DFT results

r²SCAN+rVV10 gives bis(ethylcyclopentadienyl)ruthenium adsorbed on amorphous Ta₂O₅ with 4.7 OH per 100 Å² of surface (cell footprint 1.27 nm²) (remark: one patch of a glass that a learned potential made; the slab has a lower form) a d_min(Ru_molecule–H_surface) of 2.55 Å and a Bader charge of the adsorbate of 0.08 e.
r²SCAN+rVV10 gives bis(ethylcyclopentadienyl)ruthenium adsorbed on a full inhibitor layer of tris(dimethylamino)(methyl)silane (bound by SiMe(NMe2)3 + H* → SiC5H15N2* + C2H7N; 0.7 per nm²) on methylated a-SiO₂ representing SiOCH, with surface densities of 2.8 nm⁻² for Si-CH₃ and 1.4 nm⁻² for OH (cell footprint 1.45 nm²) (remark: one patch of a glass that a learned potential made; the slab may have a lower form) a d_min(Ru_molecule–H_surface) of 3.21 Å, a vertical position of the precursor's Ru atom relative to the topmost non-hydrogen atom of the unperturbed layer, positive above of 0.3 Å and a Bader charge of the adsorbate of 0.01 e.
r²SCAN+rVV10 gives (benzene)(1,3-cyclohexadiene)ruthenium adsorbed on a-Si₃N₄ with 4.3 NH₂/nm² and 4.3 NH/nm² (cell footprint 1.16 nm²) (remark: one patch of a glass that a learned potential made; the slab has a lower form) a d_min(Ru_molecule–H_surface) of 2.95 Å and a Bader charge of the adsorbate of -0.02 e.
r²SCAN+rVV10 gives bis(ethylcyclopentadienyl)ruthenium adsorbed on a full inhibitor layer of butylphosphonic acid (bound by BuPO3H2 + OH* → PC4H10O3* + H2O; 1.4 per nm²), less one molecule per cell, on amorphous WO₃ with 4.1 OH/nm² (model of the native oxide on W) (cell footprint 1.46 nm²) (remark: one patch of a glass that a learned potential made) a d_min(Ru_molecule–H_surface) of 2.47 Å, a vertical position of the precursor's Ru atom relative to the topmost non-hydrogen atom of the unperturbed layer, positive above of -0.8 Å and a Bader charge of the adsorbate of 0.15 e.
r²SCAN+rVV10 predicts that bis(ethylcyclopentadienyl)ruthenium adsorbed on a full inhibitor layer of acetylacetone (enol) (bound by Hacac + OH* → C5H7O2* + H2O; 2.8 per nm²), less one molecule per cell, on model native oxide of Cu: Cu₂O(100), bridging OH coverage 5.6 per nm² (cell footprint 1.43 nm²) has a d_min(Ru_molecule–H_surface) of 2.68 Å, a vertical position of the precursor's Ru atom relative to the topmost non-hydrogen atom of the unperturbed layer, positive above of 0.4 Å and a Bader charge of the adsorbate of 0.00 e.
r²SCAN+rVV10 predicts that (2,4-dimethylpentadienyl)(ethylcyclopentadienyl)ruthenium adsorbed on amorphous TiO₂ with 4.1 OH per 100 Å² of surface (cell footprint 1.46 nm²) (remark: one patch of a glass that a learned potential made) has a d_min(Ru_molecule–H_surface) of 2.54 Å and a Bader charge of the adsorbate of 0.10 e.